First-principles data

Crystal	Space group	Case	Method	Remark	Result
amorphous 2:1:2 indium-gallium-zinc oxide	-	nearest metal to an H on metal at an O vacancy holding one H (charge -1; with two electrons trapped on metals)	r2SCAN ΔSCF	not checked against measurements; a learned potential made the glass; without the cell's charged background, about 0.2 eV higher per unit of positive charge; most sites may ionize in a larger cell; some sites aren't minima in HSE06; some sites include a lasting rearrangement of the glass; most sites are probably less stable than at charge +1	average In 3d chemical shift at 10 indium sites from the mean indium binding energy in the defect-free film -0.11 eV; lower end of the range of In 3d binding-energy shifts ΔEb at 10 In sites (zero at the In mean of the film without defects) -0.39 eV; In 3d BE shift vs. the defect-free film's In mean (highest of 10 sites occupied by In) 0.19 eV; chemical shift of the In 3d binding energy with respect to its average in the defect-free film, averaged over the 3 In atoms bound to 4 O and 1 H -0.15 eV; chemical shift of the In 3d binding energy with respect to its average in the defect-free film, averaged over the 7 In atoms bound to 5 O and 1 H -0.09 eV
SiMe3Cl adsorbed on bare 4H-SiC(11-20)	-	non-dissociative adsorption, θ = 0.93 nm⁻²	r2SCAN+rVV10	at best metastable, as a reacted form is lower in r2SCAN+rVV10	length of the shortest adsorbate-to-surface Cl-Si bond 2.36 Å; largest change in Si-Cl bond length on adsorption 0.094 Å; largest change in Si-C bond length on adsorption -0.013 Å
wurtzite gallium nitride	-	(F_N + In_Ga) complex, charge +1, spin 1/2, about Cs symmetry, nucleus: Ga with 4 N at 1.93 to 1.99 Å, 5.23 Å from the atom with the most spin	r2SCAN on HSE06 geometries	this charge is never the stable one	e²qQ/h for ⁶⁹Ga 13.2 MHz; Voronoi spin population of the atom 0.004 electrons
uncharged 180° domain wall in an SnS-type monolayer of Pb2SeTe (Pb and Se above, Pb and Te below)	-	started on a row with a lower metal, two walls per 10 cells	r2SCAN+rVV10	not checked against measurements; the wall may be at a saddle, and functionals differ widely	wall line energy γDW (negative values indicate a preference for stripes) 7.22 meV/Å; maximum-slope wall width between rows 9.9 Å; maximum polar displacement within a domain as a fraction of the single-domain value 0.97
hydroxylated (0001) surface of wurtzite ZnO with 5.6 bridging OH groups per nm²	-	C atom (bonded to 3 H and N; C-N 1.47 Å; one of 2 alike) of intact adsorbed HfCp(NMe2)3, at a coverage of 0.92/nm²	PBEsol ΔSCF on r2SCAN+rVV10 geometries	its lab check passed, but had no case like this; the slab has an unscreened polarization field; partly dissociated, with a bond stretched by over 18%; the slab's own field lowers the top's lines by roughly 0.2 eV against the substrate's; a bond of the surface opens	C 1s binding energy (referenced to the vacuum level of the adsorbate-free surface, calibrated to one measured line) 288.23 eV
AlZr	Cmcm	(N_i + V_Al) complex, in a hole beside the vacant site	PBEsol + defect scattering theory	not checked against measurements	orientationally averaged specific residual resistivity (dilute limit) 33.9 μΩ cm per at.%
SiO2(101) (α-cristobalite) with a surface F density of 4.9 nm⁻²	-	recoil ejection of Si from the surface, one trajectory with 32.23 eV imparted along the outward normal to Si lying 2.44 Å below the uppermost atom and held to the surface by 4 Si-O bonds, 1.63 nm² surface cell at 0 K	r2SCAN molecular dynamics	-	normal translational energy En of Si at time 34.25 fs 6.62 eV; normal translational energy En of Si at time 42.48 fs 5.00 eV; normal translational energy En of Si at time 50.21 fs 4.11 eV; normal translational energy En of Si at time 60.47 fs 3.42 eV; normal translational energy En of Si at time 71.51 fs 3.08 eV
first transition state in the aqueous cleavage of the W-N bond of WO2(OH)-NHWO2OH (a cluster model of the oxidised surface of a nitride of W) by HF2⁻	-	3 further explicit waters, etchant at 1 mol/L, a path on which the metal first binds the new group; at this point: W-F forms and H transfer	B3LYP-D4/C-PCM	-	W–N(leaving group) distance 2.224 Å; absolute value of the imaginary frequency 75 1/cm; W···F distance for the bond being formed 2.973 Å; angle between the incoming and leaving groups at the reaction center 73 °
six-coordinated surface site of ScF3(100)	-	ligand transfer F* + SiCl2(CH3)2 → Cl* + SiFCl(CH3)2, which hands Cl to a top Sc atom (originally bonded to 6 F), surface unit cell of 1.62 nm²	RPBE//r2SCAN+rVV10	r2SCAN+rVV10 missed its lab check on barriers; a lower path may exist; other bonds change too; the barrier may be largely the molecule's release from another site; the saddle covers only part of the step	Ea from the adsorbed state 0.61 eV; transition-state energy relative to the separated reactants 0.67 eV; reverse activation energy from the adsorbed products 0.67 eV
bare, unpassivated (110) In0.5Ga0.5As	-	surface As atom (bonded to 2 Ga and In, and to O of the adsorbate; 0.5 Å below the adsorbate-free surface's top heavy atom) beside reacted H2O2 (split into OH (on As) and OH (on Ga)), at a coverage of 0.69/nm²	r2SCAN+rVV10	the alloy is an ordered stand-in; other products may be lower	minimum As–Ga bond length 2.49 Å; length of the longest arsenic–gallium bond 2.50 Å; r(As-In) 2.66 Å; distance from surface As to the bonded O atom of the adsorbate 1.77 Å
aqueous oxidation of the Si-P bond of SiH2(OH)-PH2 (a cluster model of phosphorus-doped silicon) by ClO⁻	-	extra explicit H2O: 3, etchant: 1 mol/L, reaction type: multistep oxidation	ωB97M-V/SMD//B3LYP-D4	this method missed its lab check; the change with temperature is unreliable; only the oxidant's O transfer was searched, and its Cl transfer may be much faster	largest free energy barrier at 80 °C measured from the reactants or any preceding minimum 58.0 kJ mol⁻¹; decadic logarithm of the Eyring–Polanyi rate per bond in s⁻¹ at 80 °C with etchant at 1 mol dm⁻³ 4.3
initially bare Cu(111), then modified (added N: 6.1 per nm²)	-	recoil ejection of CuN from the surface, kick along the outward normal to the group CuN as a whole with ligands that it shared with its neighbours, which has 5 Cu-Cu, 1 Cu-N and 3 N-Cu bonds to the surface and whose Cu is outermost, 0.66 nm² cell at 0 K, one trajectory after a recoil of 8.445 eV	r2SCAN molecular dynamics	-	rise in potential energy 12.96 fs into the simulation 1.21 eV; rise in potential energy 25.81 fs into the simulation 2.89 eV; rise in potential energy 40.36 fs into the simulation 4.04 eV; rise in potential energy 65.44 fs into the simulation 5.33 eV; rise in potential energy 96.31 fs into the simulation 6.57 eV; rise in potential energy 135.61 fs into the simulation 6.15 eV
amorphous 5:1:3 indium-gallium-zinc oxide	-	In atom (bonded to 5 O at 2.05 to 2.38 Å), pristine, quenched model 5	r2SCAN with semicore states	such values missed their lab check, which had only other elements; a learned potential made the glass; the sign means little, as η is near 1	¹¹⁵In nuclear quadrupole coupling constant (C_Q) -272 MHz
Si4O5N2/Si(001) stack	-	N atom (bonded to 3 Si at 1.75 to 1.88 Å; 2.9 Å from the defect's centre; 2.0 Å into the amorphous Si4O5N2 from the interface) at an N vacancy (charge 0; spin moment 1 μB; 1.6 Å into the amorphous Si4O5N2 from the interface) in a stack	hybrid DFT (HSE06)	one small model of the interface; the carrier is trapped on other atoms nearby	ground-state IAO charge of N -1.08 e
(111) face of bare iridium	-	ordered monolayer of the amine C8H19N (R-NH2 → RNH2*, R = octyl), molecular coverage 5.24 nm⁻², 1 per periodic cell	rev-vdW-DF2	not checked against measurements; a thicker slab probably binds a little more strongly	grafting energy per molecule from the vapour onto the ungrafted surface (favourable when negative) -1.57 eV; ΔE_rxn per unit area (vs uncoated surface + gas, negative if exothermic) -8.2 eV/nm²
molybdenum mononitride	Pnma	V_N–Cl complex, Cl neighbouring 6 Mo and 7 N, vacancy creation included, Cl from HCl precursor giving off H2, N removed to its elemental phase	DFT (r2SCAN)	not checked against measurements; the defect's cell may have distorted, which slightly raises its energy	solution energy without ZPE correction 4.64 eV; zero-point-corrected energy of solution ΔE_sol 4.66 eV